1. etch reaction of Si(SiH3)F2-SiH3 with NH4⁺/F⁻ (silicon cluster model, Si-Si bond breaking, aqueous), 3 extra explicit H2O, [preassociated etchant] = 1 M, associative mechanism: ωB97M-V/C-PCM//B3LYP-D4 (remark: this method missed its lab check; the change with temperature is unreliable) log10(k_Eyring/s⁻¹) per bond at 80 °C with 1 mol/L pre-associated etchant 4.0
2. Si-N bond breaking by HF(aq) in SiCN modeled as a Si(NH2)3-N(CH3)2 cluster, extra explicit waters: 3, etchant: 1 M, mechanism: associative: LC-ωPBE-D3(BJ)/SMD//B3LYP-D4 (remark: this method missed its lab check; the change with temperature is unreliable; ωB97M-V's Si-N barriers are far below those from measured etch rates) per-bond log10 TST rate (rate in s⁻¹) for 1 M etchant at T = 80 °C 8.7
3. the aqueous cleavage of the Si-Si bond of SiH3-SiH3 (a cluster model of silicon) by acid hydrolysis with H3O⁺, 3 further explicit waters, etchant at 1 mol/L, direct path with no adduct: PBE0-D3(BJ)/SMD//B3LYP-D4 (remark: this method missed its lab check; the change with temperature is unreliable; probably too high, as the hydronium must stay beside the bond) per-bond log10 TST rate (rate in s⁻¹) for 1 M etchant at T = 80 °C -13.4, per-bond log10 TST rate (rate in s⁻¹) for 1 M etchant at T = 160 °C -10.1
4. aqueous reaction of water with the GeO2 model cluster Ge(OGeH3)(OH)2-OGeH3 that breaks the Ge–O bond, associative reaction in pure water with 3 more waters included explicitly: LC-ωPBE-D3(BJ)/SMD//B3LYP-D4 (remark: this method missed its lab check; the change with temperature is unreliable) log10(k_Eyring/s⁻¹) per bond at 80 °C in pure water 1.3, log10(k_Eyring/s⁻¹) per bond at 160 °C in pure water 1.6
5. Cl2-mediated oxidation of the silicon model compound SiH(SiH3)2–H at the Si–H bond in aqueous solution, concerted oxidation with 3 additional explicit waters, etchant concentration 1 mol L⁻¹: PBE0-D3(BJ)/SMD//B3LYP-D4 (remark: this method missed its lab check; the change with temperature is unreliable) per-bond log10 TST rate (rate in s⁻¹) for 1 M etchant at T = 80 °C 5.0
6. reaction of Si(NH2)3-N(SiH3)2 (SiN cluster model) with liquid water to break the Si-N bond, associative reaction in pure water with 3 more waters included explicitly: DLPNO-CCSD(T)/CBS//B3LYP-D4 plus ωB97M-V/SMD solvation (remark: this method missed its lab check; the change with temperature is unreliable; probably overstates the barrier, as another protonated group would leave first; ωB97M-V's Si-N barriers are far below those from measured etch rates) log10(k_Eyring/s⁻¹) per bond at 80 °C in pure water -2.2, log10(k_Eyring/s⁻¹) per bond at 160 °C in pure water -1.0
7. the aqueous cleavage of the Si-H bond of Si-H at a corner of a ten-atom cage cut from silicon and capped with H, as on a (111) face (a cluster model of silicon) by HF, 3 further explicit waters, etchant at 1 mol/L, direct path with no adduct: r²SCAN-D4/SMD//B3LYP-D4 (remark: this method missed its lab check; the change with temperature is unreliable) per-bond log10 TST rate (rate in s⁻¹) for 1 M etchant at T = 80 °C -4.3
8. Ga-O bond breaking by HCl(aq) in Ga2O3 modeled as a Ga(OH)F(H2O)-OGa(OH)2(H2O) cluster, route starting with metal binding of the new group, in 1 M pre-associated etchant with 3 extra explicit solvent waters: ωB97M-V/C-PCM//B3LYP-D4 (remark: this method missed its lab check; the change with temperature is unreliable; the metal has fewer neighbors than in many solids, so may react far more easily than its film; the metal may hold too few waters; ωB97M-V's barriers on metals are below measured ones; forms with a further bridge, which can be much lower, were left out) log10(k_Eyring/s⁻¹) per bond at 80 °C with 1 mol/L pre-associated etchant 7.3